First-principles data

formula; experiment; method; result
iodargyrite (silver(I) iodide); formation enthalpy = -14.91 kcal/mol, or -0.3233 eV/atom (iodargyrite, 298 K); r2SCAN0; energy of formation -0.5 eV/atom
B2 iron monoaluminide; Young's modulus = 260.4 GPa (ordered body centered cubic); rVV10; "isotropic shear modulus 97.2 GPa; isotropic Young's modulus 247 GPa; isotropic Poisson's ratio 0.271; elastic constant C11 254 GPa; elastic constant C12 142 GPa; elastic constant C13 142 GPa"